Computed values

We ran DFT-r2SCAN on V2NiSb2 (space group P-6m2) and found that its magnetic moment per atom is 0.00 μ_B/atom. When Ag5PO4 (space group P31m) is calculated with r²SCAN+rVV10, the magnetic moment per atom is 0.00 μ_B/atom. When Au3YO3 (space group R-3c) is calculated with DFT-r2SCAN, the magnetic moment per atom is 0.00 μ_B/atom. We ran DFT-r2SCAN on NaGaH4 (space group P21/c) and found that its magnetic moment per atom is 0.00 μ_B/atom. We ran r²SCAN+rVV10 on TeSeO (space group P2_1) and found that its magnetic moment per atom is 0.00 μ_B/atom. When RbCoO2 (space group Pna21) is calculated with DFT-r2SCAN, the magnetic moment per atom is 0.00 μ_B/atom. When Bi15Mn7Ca38N15 (space group C2/m) is calculated with r²SCAN+rVV10, the magnetic moment per atom is 0.00 μ_B/atom. We ran revTPSS on MnWNb2 (space group Fm-3m) (remark: the magnetic order is undecided) and found that its magnetic moment per atom is 0.03 μ_B/atom.